Computed values

GaP (gallium(III) phosphide) [F-43m, No. 216], coherent twin boundary on (111), rotational twin / PBEsol on r²SCAN geometries / electron potential energy discontinuity at the fault, positive if higher on the cation-face side: -0.007 eV
CdTe [F-43m], coherent twin boundary on (111), a rotation twin / LDA on r²SCAN geometries / electron potential energy discontinuity at the fault, positive if higher on the cation-face side: 0.002 eV
InAs (indium(III) arsenide) [F-43m, No. 216], intrinsic stacking fault on (111), 3% compressive strain normal to the plane, including the work done against the constant normal stress / PBEsol on r²SCAN geometries / electron potential energy discontinuity at the fault, positive if higher on the cation-face side: 0.026 eV
InP (indium(III) phosphide) [F-43m, No. 216], extrinsic stacking fault on (111) / HSE06 on r²SCAN geometries / electron potential energy discontinuity at the fault, positive if higher on the cation-face side: 0.038 eV
ZnS (zinc(II) sulfide) [F-43m, No. 216], inclusion of four hexagonally stacked layers on (111), for the two interfaces together / PBEsol on r²SCAN geometries / electron potential energy discontinuity at the fault, positive if higher on the cation-face side: 0.033 eV
BAs (boron monoarsenide) [F-43m, No. 216], intrinsic stacking fault on (111), ε_∥ = −2% (biaxial, in-plane, tension positive) / HSE06 on r²SCAN geometries / electron potential energy discontinuity at the fault, positive if higher on the cation-face side: -0.052 eV
AlN (aluminium nitride) [F-43m, No. 216], coherent twin boundary on (111), rotational twin / HSE06 on r²SCAN geometries / electron potential energy discontinuity at the fault, positive if higher on the cation-face side: 0.248 eV
CdS (cadmium(II) sulfide) [P6_3mc, No. 186], I1 stacking fault on (0001) / LDA on r²SCAN geometries / electron potential energy discontinuity at the fault, positive if higher on the cation-face side: -0.032 eV
BP (boron monophosphide) [F-43m, No. 216], inclusion of four hexagonally stacked layers on (111), for the two interfaces together / HSE06 on r²SCAN geometries / electron potential energy discontinuity at the fault, positive if higher on the cation-face side: -0.206 eV
SiC (carborundum) [F-43m, No. 216], twin lamella three spacings thick on (111), for the two interfaces together / PBEsol on r²SCAN geometries / electron potential energy discontinuity at the fault, positive if higher on the cation-face side: 0.243 eV
BeSe (beryllium selenide) [F-43m, No. 216], inclusion of four hexagonally stacked layers on (111), for the two interfaces together / HSE06 on r²SCAN geometries / electron potential energy discontinuity at the fault, positive if higher on the cation-face side: -0.020 eV
GaSb (gallium(III) antimonide) [F-43m, No. 216], inclusion of four hexagonally stacked layers on (111), for the two interfaces together / HSE06 on r²SCAN geometries / electron potential energy discontinuity at the fault, positive if higher on the cation-face side: -0.031 eV
BeTe (beryllium telluride) [F-43m, No. 216], coherent twin boundary on (111), rotational twin / LDA on r²SCAN geometries / electron potential energy discontinuity at the fault, positive if higher on the cation-face side: -0.025 eV
ZnO [P63mc], I2 stacking fault on (0001), under 3% tensile strain along the plane's normal, counting the work against that constant stress / PBEsol on r²SCAN geometries / electron potential energy discontinuity at the fault, positive if higher on the cation-face side: -0.101 eV
GaAs (gallium(III) arsenide) [F-43m, No. 216], coherent twin boundary on (111), ortho-twin, ε_⊥ = −3%, work term at constant σ_⊥ included / LDA on r²SCAN geometries / electron potential energy discontinuity at the fault, positive if higher on the cation-face side: -0.002 eV
ZnSe (zinc(II) selenide) [F-43m, No. 216], intrinsic stacking fault on (111), stretched by 3% perpendicular to the plane, with the work term for that constant stress included / HSE06 on r²SCAN geometries / electron potential energy discontinuity at the fault, positive if higher on the cation-face side: 0.015 eV